Calculated properties

[LDA on r2SCAN+rVV10 geometries] MFM capacitor at V = 0 (film: Pca21 HfO₂ (111), both electrodes: Ru (0001)), 6 cation planes thick, hcp Ru strained to fit the film, abrupt single-domain model, polarization counted from cubic fluorite, with 1 O added for each outermost cation at its top interface, polarized toward the top interface (remark: not checked against measurements; includes any change in the interface's reconstruction): energy change from the stoichiometric interface (relative to O2 at 0 K, uncorrected) = -2.96 eV per O added
[RPBE on r2SCAN+rVV10 geometries] orthorhombic (Pca2_1) Hf₀.₅Zr₀.₅O₂(001) ferroelectric capacitor with N-terminated TiN(111) electrodes at zero bias, monodomain ordered-alloy film 8 cation layers thick, rock-salt TiN strained into registry with it, atomically sharp interfaces, cubic fluorite taken as zero polarization, O added to the top interface at 1/2 per outermost cation, Pup state (toward the top electrode) (remark: not checked against measurements; an electrode reconstructed; an electrode reconstructed in the reference capacitor; includes any change in the interface's reconstruction): energy change from the stoichiometric interface (relative to O2 at 0 K, uncorrected) = -3.13 eV per O added
[spin-polarized r2SCAN+rVV10 on geometries relaxed without spin] orthorhombic (Pca2_1) Hf₀.₅Zr₀.₅O₂(001) ferroelectric capacitor with Ta-terminated TaN(111) electrodes at zero bias, 8 cation planes thick, ordered alloy, rock-salt TaN strained to fit the film, abrupt single-domain model, polarization counted from cubic fluorite, with 1 O added for each outermost cation at its top interface, polarized toward the top interface (remark: not checked against measurements; an electrode reconstructed; an electrode reconstructed in the reference capacitor; includes any change in the interface's reconstruction): energy change from the stoichiometric interface (relative to O2 at 0 K, uncorrected) = -4.86 eV per O added
[RPBE on r2SCAN+rVV10 geometries] orthorhombic (Pca2_1) Hf₀.₅Zr₀.₅O₂(001) ferroelectric capacitor with O-terminated IrO₂(100) electrodes at zero bias, 8 cation planes thick, ordered alloy, rutile IrO2 strained to fit the film, abrupt single-domain model, polarization counted from cubic fluorite, with 1/2 O added for each outermost cation at its top interface, polarized toward the top interface, reached by spontaneous reversal from the opposite polarity (remark: not checked against measurements; the reference film became distorted at an interface; includes any change in the interface's reconstruction): energy change from the stoichiometric interface (relative to O2 at 0 K, uncorrected, with the stoichiometric capacitor polarized the opposite way) = 0.18 eV per O added